Calculated properties

- tetragonal Sr$_{4}$Bi$_{2}$O (strontium bismuth oxide) (No. 107), selenium substitutional on bismuth (Se$_\text{Bi}$): the study of a defect (r²SCAN+rVV10, against HSE06's band edges) E$_{f}$(defect) at E$_{F}$ = (E$_{V}$ + E$_{C}$)/2 for the most favorable chemical potentials 0.11 eV
- Al4SnO7 (Pmn21), N on O's site: the study of a defect (r²SCAN, against HSE06's band edges, with one trapped carrier's self-interaction removed) E$_{f}$(defect) at E$_{F}$ = (E$_{V}$ + E$_{C}$)/2 for the most favorable chemical potentials 2.49 eV
- Cu2CdGeTe4 (I-42m), interstitial Cl: the study of a defect (r²SCAN+rVV10, against HSE06's band edges) E$_{f}$(defect) at E$_{F}$ = (E$_{V}$ + E$_{C}$)/2 for the most favorable chemical potentials 2.44 eV, formation energy of the interstitial with the Fermi level at midgap, referenced to the pure element 0.81 eV
- orthorhombic ordered Sn$_{0.75}$Ge$_{0.25}$O$_{2}$ (No. 71), lithium in an interstitial position (Li$_\text{i}$): the study of a defect (r²SCAN, against HSE06's band edges) E$_{f}$(defect) at E$_{F}$ = (E$_{V}$ + E$_{C}$)/2 for the most favorable chemical potentials -0.42 eV, formation energy of the interstitial with the Fermi level at midgap, referenced to the pure element -2.72 eV
- monoclinic GeO$_{5}$Sn$_{3}$ (No. 4), copper substitutional on tin (Cu$_\text{Sn}$): the study of a defect (r²SCAN, against HSE06's band edges) E$_{f}$(defect) at E$_{F}$ = (E$_{V}$ + E$_{C}$)/2 for the most favorable chemical potentials 1.47 eV
- tetragonal Ag$_{2}$HgSiTe$_{4}$ (No. 121), niobium substitutional on silver (Nb$_\text{Ag}$): the study of a defect (r²SCAN+rVV10, against HSE06's band edges) E$_{f}$(defect) at E$_{F}$ = (E$_{V}$ + E$_{C}$)/2 for the most favorable chemical potentials 2.68 eV
- Bi3ScS6 (R-3), Cu on Bi's site: the study of a defect (r²SCAN, against HSE06's band edges) E$_{f}$(defect) at E$_{F}$ = (E$_{V}$ + E$_{C}$)/2 for the most favorable chemical potentials 0.75 eV
- BeZnGe2As4 (I-42m), Ga on Ge's site: the study of a defect (r²SCAN, against HSE06's band edges) E$_{f}$(defect) at E$_{F}$ = (E$_{V}$ + E$_{C}$)/2 for the most favorable chemical potentials 0.14 eV
- monoclinic Cs$_{2}$In$_{2}$Sb$_{3}$ (cesium indium antimonide) (No. 14), copper in an interstitial position (Cu$_\text{i}$): the study of a defect (r²SCAN+rVV10, against HSE06's band edges) E$_{f}$(defect) at E$_{F}$ = (E$_{V}$ + E$_{C}$)/2 for the most favorable chemical potentials 0.97 eV, formation energy of the interstitial with the Fermi level at midgap, referenced to the pure element 0.97 eV
- corundum-type Mg$_{4}$Nb$_{2}$O$_{9}$, lithium in an interstitial position (Li$_\text{i}$): the study of a defect (r²SCAN, against HSE06's band edges, with one trapped carrier's self-interaction removed) E$_{f}$(defect) at E$_{F}$ = (E$_{V}$ + E$_{C}$)/2 for the most favorable chemical potentials -0.41 eV, formation energy of the interstitial with the Fermi level at midgap, referenced to the pure element -2.06 eV
- triclinic La$_{2}$W$_{2}$O$_{9}$ (lanthanum tungsten oxide) (No. 2), copper in an interstitial position (Cu$_\text{i}$): the study of a defect (r²SCAN, against HSE06's band edges) E$_{f}$(defect) at E$_{F}$ = (E$_{V}$ + E$_{C}$)/2 for the most favorable chemical potentials 0.07 eV, formation energy of the interstitial with the Fermi level at midgap, referenced to the pure element 0.07 eV
- Hf3GeO8 (I-42m), interstitial Co: the study of a defect (r²SCAN, against HSE06's band edges) E$_{f}$(defect) at E$_{F}$ = (E$_{V}$ + E$_{C}$)/2 for the most favorable chemical potentials 3.29 eV, formation energy of the interstitial with the Fermi level at midgap, referenced to the pure element 3.29 eV
- HgZn3O4 (Pmn21), N on O's site: the study of a defect (r²SCAN, against HSE06's band edges) E$_{f}$(defect) at E$_{F}$ = (E$_{V}$ + E$_{C}$)/2 for the most favorable chemical potentials 4.53 eV, defect formation energy at mid-gap on the lowest-energy site under the most favorable growth conditions 4.50 eV
- monoclinic BaMo$_{3}$O$_{10}$ (barium molybdenum oxide) (No. 14), zirconium substitutional on molybdenum (Zr$_\text{Mo}$): the study of a defect (r²SCAN, against HSE06's band edges) E$_{f}$(defect) at E$_{F}$ = (E$_{V}$ + E$_{C}$)/2 for the most favorable chemical potentials 3.52 eV
- Bi4V2O11 (P21/c), Pt on Bi's site: the study of a defect (r²SCAN, against HSE06's band edges) E$_{f}$(defect) at E$_{F}$ = (E$_{V}$ + E$_{C}$)/2 for the most favorable chemical potentials 2.06 eV
- monoclinic Cu$_{2}$Ga$_{2}$STe$_{3}$ (No. 5), chromium substitutional on copper (Cr$_\text{Cu}$): the study of a defect (r²SCAN+rVV10, against HSE06's band edges) E$_{f}$(defect) at E$_{F}$ = (E$_{V}$ + E$_{C}$)/2 for the most favorable chemical potentials 1.44 eV
- Zn4V2O9 (P21), Ta on V's site: the study of a defect (r²SCAN, against HSE06's band edges, with one trapped carrier's self-interaction removed) E$_{f}$(defect) at E$_{F}$ = (E$_{V}$ + E$_{C}$)/2 for the most favorable chemical potentials 0.58 eV
- monoclinic AsBiTe$_{3}$ (No. 11), palladium substitutional on bismuth (Pd$_\text{Bi}$): the study of a defect (r²SCAN+rVV10, against HSE06's band edges) E$_{f}$(defect) at E$_{F}$ = (E$_{V}$ + E$_{C}$)/2 for the most favorable chemical potentials 0.90 eV, defect formation energy at mid-gap on the lowest-energy site under the most favorable growth conditions 0.90 eV
- tetragonal CdGe$_{2}$P$_{4}$Zn (No. 82), iron substitutional on germanium (Fe$_\text{Ge}$): the study of a defect (r²SCAN, against HSE06's band edges) E$_{f}$(defect) at E$_{F}$ = (E$_{V}$ + E$_{C}$)/2 for the most favorable chemical potentials 1.58 eV, defect formation energy at mid-gap on the lowest-energy site under the most favorable growth conditions 1.45 eV
- monoclinic HfO$_{2}$ (No. 14), nickel in an interstitial position (Ni$_\text{i}$): the study of a defect (r²SCAN, against HSE06's band edges) E$_{f}$(defect) at E$_{F}$ = (E$_{V}$ + E$_{C}$)/2 for the most favorable chemical potentials 2.16 eV, formation energy of the interstitial with the Fermi level at midgap, referenced to the pure element 2.16 eV
- Bi2MgO5 (Pbca), Mo on Bi's site: the study of a defect (r²SCAN, against HSE06's band edges) E$_{f}$(defect) at E$_{F}$ = (E$_{V}$ + E$_{C}$)/2 for the most favorable chemical potentials 0.22 eV
- orthorhombic BeGeN$_{2}$ (No. 33), lithium in an interstitial position (Li$_\text{i}$): the study of a defect (r²SCAN, against HSE06's band edges) E$_{f}$(defect) at E$_{F}$ = (E$_{V}$ + E$_{C}$)/2 for the most favorable chemical potentials 2.01 eV, formation energy of the interstitial with the Fermi level at midgap, referenced to the pure element 1.31 eV
- Zn2SnSiP4 (I-4), interstitial Zn: the study of a defect (r²SCAN, against HSE06's band edges) E$_{f}$(defect) at E$_{F}$ = (E$_{V}$ + E$_{C}$)/2 for the most favorable chemical potentials 2.42 eV, formation energy of the interstitial with the Fermi level at midgap, referenced to the pure element 2.28 eV
- monoclinic MgMo$_{2}$O$_{7}$ (magnesium molybdenum oxide) (No. 14), oxygen monovacancy (V$_\text{O}$): the study of a defect (r²SCAN, against HSE06's band edges) E$_{f}$(defect) at E$_{F}$ = (E$_{V}$ + E$_{C}$)/2 for the most favorable chemical potentials 1.40 eV